C8H6N2O2S4 (P-1, #2), at 1.5 GPa / HSE06+D3(BJ) / calculated direct gap Eg,dir 1.763 eV / harmonic average of the effective mass of holes over crystal directions 0.626 m0
C7H7BrN2S (P-1, #2), at 3 GPa / HSE06+D3 / calculated direct gap Eg,dir 4.244 eV